Simulation summary

| Compound | Space group | System | Method | Remark | Result | lab value |
|---|---|---|---|---|---|---|
| W2MoReTe8 | Pmm2, #25 | - | r²SCAN+rVV10 | - | density 8.949 g/cm³; mean distance to the nearest neighbour 2.706 Å; lattice constant a 3.497 Å; lattice constant b 14.38 Å; lattice constant c 6.164 Å; mean distance from the Te site to its 3 nearest neighbours 2.729 Å | - |
| lanthanum hexaboride (LaB6) | Pm-3m, #221 | (001) biaxial strain, ε = +1.5% | PBEsol | - | density 4.667 g/cm³; mean distance to the nearest neighbour 1.866 Å; shortest distance from B to its first shell of neighbours 1.648 Å; longest distance from B to its first shell of neighbours 1.779 Å; strain normal to the (001) plane -0.159 % | unstrained LaB6 (cubic, CsCl type, Pm-3m): density 4.72 g/cm³ |
| Ga2AsSb | Pmm2 | - | PBEsol | - | density 6.739 g/cm³; mean distance to the nearest neighbour 2.702 Å; lattice constant a 5.198 Å; lattice constant b 5.287 Å; lattice constant c 3.014 Å; mean distance from the Ga site to its first shell of neighbours 2.870 Å | - |
| Ba3ZrNb2O9 | P4/mmm, #123 | - | PBEsol | - | density 6.602 g/cm³; mean distance to the nearest neighbour 2.218 Å; lattice constant a 4.114 Å; lattice constant c 12.38 Å; mean distance from the Nb site to its 6 nearest neighbours 2.050 Å | - |
| MnPd | P-6m2, #187 | - | PBEsol | not the ground state | density 9.228 g/cm³; mean distance to the nearest neighbour 2.671 Å; lattice constant a 2.811 Å; lattice constant c 4.244 Å; shortest distance from Pd to another atom 2.671 Å | - |
| ordered PbZr0.5Hf0.5O3 | Pmm2, #25 | - | LDA | - | density 9.326 g/cm³; mean distance to the nearest neighbour 2.116 Å; lattice constant a 4.074 Å; lattice constant b 8.151 Å; lattice constant c 4.183 Å; mean distance from the Hf site to its 5 nearest neighbours 2.035 Å | - |
| B1 rubidium fluoride | - | - | PBEsol | - | density 3.885 g/cm³; mean distance to the nearest neighbour 2.816 Å; lattice constant a 5.632 Å; mean distance from the Rb site to its 6 nearest neighbours 2.816 Å | density 3.844 g/cm³ (NaCl structure, 298 K, X-ray density, X-ray diffraction), a = 5.64 Å (298 K) |
| A15-type V3Ge | - | - | PBE | - | density 6.920 g/cm³; mean distance to the nearest neighbour 2.453 Å; lattice constant a 4.765 Å; mean distance from the Ge site to its 12 nearest neighbours 2.664 Å | a = 4.769 Å (beta-W type (A15), X-ray diffraction) |
| fcc iron | Fm-3m, #225 | - | PBE | not the ground state | density 8.803 g/cm³; mean distance to the nearest neighbour 2.461 Å; lattice constant a 3.480 Å; mean distance from the Fe site to its 12 nearest neighbours 2.461 Å | density 7.65 g/cm³ (γ, fcc, high-temperature phase), a = 3.63 Å (γ, fcc) |
| KSrTiBiO6 | F-43m, #216 | - | PBE | - | density 5.870 g/cm³; mean distance to the nearest neighbour 2.167 Å; lattice constant a 8.157 Å; mean distance from the Ti site to its 6 nearest neighbours 1.970 Å | - |
| Y5AsSe3Te3 | P3m1 | - | PBE+D3(BJ) | - | density 5.616 g/cm³; mean distance to the nearest neighbour 2.874 Å; lattice constant a 4.144 Å; lattice constant c 22.65 Å; mean distance from the Y site to its first shell of neighbours 3.033 Å | - |
| Hf2TiO6 | P-3m1, #164 | - | PBEsol | - | density 9.084 g/cm³; mean distance to the nearest neighbour 2.105 Å; lattice constant a 3.528 Å; lattice constant c 8.496 Å; mean distance from the Ti site to its 8 nearest neighbours 2.100 Å | - |
| Ca2MgNiO6 | P4/mmm, #123 | - | PBEsol | - | density 3.937 g/cm³; mean distance to the nearest neighbour 2.006 Å; lattice constant a 3.831 Å; lattice constant c 7.447 Å; mean distance from the Mg site to its 6 nearest neighbours 1.939 Å | - |
| Ni3CuAl2 | P-6m2, #187 | - | PBE | - | density 6.790 g/cm³; mean distance to the nearest neighbour 2.400 Å; lattice constant a 4.059 Å; lattice constant c 5.031 Å; mean distance from the Al site to its 11 nearest neighbours 2.547 Å | - |
| NiCl2 | P42nm | - | LDA | - | density 4.298 g/cm³; mean distance to the nearest neighbour 2.264 Å; lattice constant a 5.418 Å; lattice constant c 3.411 Å; mean distance from the Ni site to its 6 nearest neighbours 2.290 Å | NiCl2 (hexagonal, R-3m): density 3.55 g/cm³ (298 K) |
| InBNSb | R3m, #160 | - | PBE | - | density 6.094 g/cm³; mean distance to the nearest neighbour 1.903 Å; lattice constant a 3.669 Å; lattice constant c 18.33 Å; mean distance from the Sb site to its 3 nearest neighbours 2.319 Å | - |